r2SCAN+rVV10 predicts that the etch step (*O)2SiF2 + HF(g) + H2O(g) → (*O)SiF3 + *OH + H2O(g) (HF breaking the Si-O back bond, with H2O as the proton's relay; once the site has reacted with 2 HF) on bare α-quartz SiO2(0001), closed by siloxane bridges (1.44 nm² cell) (remark: not checked against measurements; a better way to the gas may need less) has a desorption energy of the gaseous product of 0.65 eV.
HSE06-D3(BJ)//r2SCAN+rVV10 with a ωB97M-V cluster correction gives the etch step (*N)2(*NH)Si(OH) + HF(g) + HF(g) → (*N)(*NH)SiF(OH) + *NH + HF(g) (HF breaking the Si-N back bond (to *N), with a second HF as the proton's relay) on (0001) surface of β-Si3N4 terminated by OH (6.0 nm⁻²) and NH (6.0 nm⁻²) (1.50 nm² supercell) (remark: not checked against measurements; a better way to the gas may need less; the surface is metastable, as it has a lower form) a desorption energy of the gaseous product of 0.53 eV.
HSE06-D3(BJ)//r2SCAN+rVV10 predicts that the etch step (*Ge)GeI3 + I(g) → *Ge• + GeI4(g) (I• breaking the last Ge-Ge back bond) on Ge(111) terminated with one H per outermost Ge atom (surface unit cell of 1.25 nm²) (remark: not checked against measurements; its electronic state is in doubt; other bonds change too) has a desorption energy of the gaseous product of 0.77 eV.